Br6Mg2V in C2/m was studied in r²SCAN+U+rVV10, where its electron effective mass m* equals 5.00 m0.
Ag2Cs2PuTe4 in C2/m was studied in r²SCAN+rVV10, where its electron effective mass m* equals 4.10 m0.
Within DFT-r2SCAN, SrNdAgS3 in C2/m is found to have an electron effective mass m* of 0.45 m0.
Cs2H5N in Cm was studied in DFT-r2SCAN, where its electron effective mass m* equals 1.20 m0.
Within DFT-r2SCAN, AgSSeY in Cmm2 is found to have an electron effective mass m* of 0.42 m0.
La2N6PaPu in P2_1/c was studied in DFT-r2SCAN, where its electron effective mass m* equals 3.80 m0.
F4FrRh in C2/c was studied in DFT-r2SCAN, where its electron effective mass m* equals 3.00 m0.
silver hexafluorotantalate in P4_2/mcm was studied in DFT-r2SCAN, where its electron effective mass m* equals 1.20 m0.
Within r²SCAN+rVV10, Br5InRb4 in I4 is found to have an electron effective mass m* of 0.62 m0.
Cs3Ag2NpBr9 in P-3m1 was studied in r²SCAN+rVV10, where its electron effective mass m* equals 7.00 m0.
Gd3BiRu4O14 in R-3m was studied in DFT-r2SCAN, where its electron effective mass m* equals 2.30 m0.
Ag3F6Rh in Fmmm was studied in DFT-r2SCAN, where its electron effective mass m* equals 0.62 m0.